{"compound": "Ag3Cl6Lu", "space_group": "R-3", "method": "r2SCAN + SOC", "band gap E_g including spin-orbit coupling (r2SCAN) [eV]": 3.32}